Calculated properties

When the C–vacancy complex (C_B–v_B) in c-BN (charge -1, spin 1/2, about Cs symmetry, nucleus: N with 4 B at 1.56 to 1.59 Å, 2.43 Å from the atom with the most spin) is calculated with hybrid DFT (HSE06), the a_iso(¹⁴N) is 7.77 MHz, the dipolar hyperfine coupling T of ¹⁴N (A∥ = A_iso + 2T) is 2.46 MHz, the ¹⁴N quadrupole coupling constant e²qQ/h is 0.09 MHz, the spin density integrated over the atom's Voronoi cell is 0.038 electrons, the spin-up minus spin-down s occupation in the atom's PAW sphere is 0.003 electrons and the integrated p spin density inside the atomic PAW sphere is 0.029 electrons.
When Ni on Al's site in wurtzite AlN (space group P63mc) (charge +1, spin 1, about C3v symmetry, nucleus: N with 4 Al at 1.88 to 1.90 Å, 4.78 Å from the atom with the most spin, mean of 6 alike) is calculated with hybrid DFT (HSE06) (remark: may be spin-contaminated), the a_iso(¹⁴N) is 0.68 MHz, the dipolar hyperfine coupling T of ¹⁴N (A∥ = A_iso + 2T) is 0.36 MHz, the ¹⁴N quadrupole coupling constant e²qQ/h is 0.07 MHz, the spin density integrated over the atom's Voronoi cell is 0.011 electrons, the spin-up minus spin-down s occupation in the atom's PAW sphere is 0.001 electrons and the integrated p spin density inside the atomic PAW sphere is 0.008 electrons.